Computed values

We ran MACE-MPA-0 (machine-learned potential) on Cs3SeO4H (P-43m) (on the lattice of Cs3SO4H) and found that its lowest zone-center optical phonon frequency (negative if imaginary) is -29.46 1/cm. When MoAl$_2$Cu (Pmmm) is calculated with PBEsol+DMFT, the theoretical band gap is 0.00 eV. We ran PBEsol on GaBNSb (P3m1) and found that its ΔH$_f$ is 0.07 eV atom⁻¹. When BaSr3Ni4Si4 (I4mm) (at 4 GPa) is calculated with HSEsol+SOC, the mean atomic volume is 19.7 Å^3/atom.